Calculated properties

Calculations on the (11-20) surface of Ga3Al2P2As3 (space group R3m) (4.0 Å film) with SevenNet-l3i5 (machine-learned potential) yield a specific surface energy of 0.56 J m⁻².
Calculations on HfV2TiO8 (space group Pm) with MACE-MPA-0 (machine-learned potential) yield a volume of 17.9 Å³/atom.
Calculations on ordered In0.125Ga0.125Al0.75 (space group Immm, orthorhombic) with PBE+D3(BJ) yield a density of states N(E) averaged over approximately E_F ± 0.4 eV of 0.400 states/eV per atom.
Calculations on an atomically thin sheet of ordered SnS1.5Se0.5 (space group C2/m, monoclinic) (number of layers: 1) with PBE+D3(BJ) yield an ionization potential (IP) of 6.17 eV.
Calculations on a Si_Cd[0] center in Cd1 O6 Si2 Sn1 (space group C2/c, monoclinic) (pure-element reservoirs, 40-atom supercell) with PBEsol yield a defect formation enthalpy ΔH_f of 0.62 eV.
Calculations on SiGe7 (space group P-43m) with PBE (remark: doubtful) yield a highest Γ-point phonon frequency of the simulation cell of 343.1 cm^-1.
Calculations on a (001)-oriented film of Au (ca. 10 Å thick) with PBE yield an a-axis length of 2.937 Å, a mean NN distance of 2.937 Å and a vertical distance between the top and bottom atoms of 8.368 Å.
With PBE, we obtain for a sheet of Sb2Se3 an ionization potential (IP) of 5.21 eV.
With PW91, we obtain for the (10-11) surface of RhRu2 (space group P-3m1) (11.0 Å film) (remark: doubtful: it includes the strain energy of another functional's geometry) a specific surface energy of 2.81 J m⁻².
Calculations on a neutral Sn vacancy in ilmenite CdSnO3 (space group R-3) (40-atom cell) with PBE yield a net spin magnetic moment per cell of 3.999 μ_B and a largest local magnetic moment (spin contribution) of 0.400 μ_B.
Calculations on NbWMoC3 (space group Amm2) with PET-OMat-S (machine-learned potential) yield a G_Hill of 203.3 GPa, an E_Hill of 505.9 GPa, a ν_VRH of 0.244, a polycrystalline longitudinal sound velocity of 7.602 km s⁻¹, a polycrystalline transverse sound velocity of 4.423 km s⁻¹ and a Debye characteristic temperature from elastic data of 659.2 K.
Calculations on a V_Sb[0] center in Al3 As1 Sb2 (space group Imm2, orthorhombic) (pure-element reservoirs, 30-atom supercell) with MACE-MPA-0+D3(BJ) (machine-learned potential) yield a defect formation enthalpy ΔH_f of 2.73 eV.
With PBE, we obtain for Al3 B2 P5 (space group Imm2, orthorhombic) a volume of 16.9 Å³/atom.
With HSE06, we obtain for the (110) facet of Te1 Zn1 (t_film = 6.4 Å) a CBM depth below vacuum of 3.49 eV. As measured, Te1 Zn1 (F-43m) has an electron affinity of 3.5 eV (approximate value).
With PET-MAD-S 1.6+D3(BJ) (machine-learned potential), we obtain for Bi3 S2 Sb1 Se1 Te3 (space group Cm, monoclinic) a volume of 30.7 Å³/atom.
With LDA, we obtain for the (0001) facet of Au3 Sc1 (space group P6_3/mmc, hexagonal) (t_film = 7.2 Å) (remark: doubtful) a density of states N(E) averaged over approximately E_F ± 0.2 eV of 0.659 states/eV per atom.
With PBE, we obtain for the (11-20) facet of As1 Li3 (space group P6/mmm, hexagonal) (t_film = 9.0 Å) an ionization potential (IP) of 4.04 eV.
With PET-OMAD-S (machine-learned potential), we obtain for a V_Ge[0] center in ordered Ge0.5SiSn0.5C (space group P3m1, trigonal) (pure-element reservoirs, 24-atom supercell) a defect formation enthalpy ΔH_f of 0.65 eV.
With PBE, we obtain for the (010) facet of ordered Zr0.5Ti0.5Si (space group Pmn2_1, orthorhombic) (t_film = 6.8 Å) an E_vac − E_F of 2.70 eV.
With LDA, we obtain for the (11-20) facet of Al1 C2 V1 (space group R3m, rhombohedral) (t_film = 6.5 Å) (remark: doubtful: it includes the strain energy of another functional's geometry) a specific surface energy of 2.29 J m⁻².
Calculations on a (100)-oriented film of ordered Ga0.4Al0.6As (parent-cubic {110} orientation, thickness of about 8 Å, with replacement of the outermost arsenic by phosphorus) with PBE yield a mean NN distance of 2.394 Å, a vertical distance between the top and bottom atoms of 6.304 Å and a minimum distance d_min from a substitution site to any atom in the rest of the slab of 2.366 Å.
With r2SCAN, we obtain for a neutral Al vacancy in Ga3AlO6 (space group Cm) (40-atom cell, from the pure elements) (remark: doubtful: it includes the strain energy of another functional's geometry) a defect formation enthalpy ΔH_f of 13.03 eV.
Calculations on the (11-20) facet of Al1 B2 N3 (space group P3m1, trigonal) (t_film = 4.1 Å) with PBEsol yield a mean NN distance of 1.540 Å, a z_max − z_min of the slab's atomic positions of 3.126 Å and a smallest interatomic separation of 1.444 Å.
With PET-OMat-S (machine-learned potential), we obtain for ordered Hf0.2Zr0.8 (space group P-6m2, hexagonal) a G_Hill of 35.45 GPa, an E_Hill of 94.26 GPa, an elastic constant C11 of 137.9 GPa, an elastic constant C12 of 69.86 GPa, an elastic constant C13 of 62.02 GPa and an elastic constant C33 of 167.0 GPa.
Calculations on Cu3Ni (space group Pm-3m) with MACE-MPA-0 (machine-learned potential) yield a ΔE_mix vs. Fm-3m Ni and Fm-3m Cu of 13.13 meV atom⁻¹.
Calculations on Au3 In3 Sb2 (space group Pmm2, orthorhombic) with PBE yield an E_f of -0.06 eV atom⁻¹.
Calculations on the (010) facet of Ru1 Y3 (space group Pnma, orthorhombic) (t_film = 9.1 Å) with PBEsol yield a specific surface energy of 1.10 J m⁻².
Calculations on the (010) facet of Bi2 Se3 (space group Pnma, orthorhombic) (t_film = 4.1 Å) with PBEsol yield a CBM depth below vacuum of 4.55 eV.
With PBE, we obtain for an In_Hg center in Hg1 S3 Zn2 (space group P6_3mc, hexagonal) (1 of 6 replaced) a substitution energy E_sub of -0.30 eV.
Calculations on Ba2Sr2MoRuO8 (space group Amm2) with LDA yield an E_f of -2.83 eV atom⁻¹.
Calculations on a N_S center in a sheet of S2 W1 (1 of 24 replaced) with PBEsol yield an a-axis length of 3.139 Å, a vertical distance between the top and bottom atoms of 3.321 Å, an avg. dopant–NN distance (3 neighbors) of 2.000 Å and a ΔA_atom/A_atom of -0.417 %.
With LDA, we obtain for the (11-20) facet of ordered Ga0.8Al0.2P (space group R3m, rhombohedral) (t_film = 3.8 Å) an ionization potential (IP) of 5.67 eV.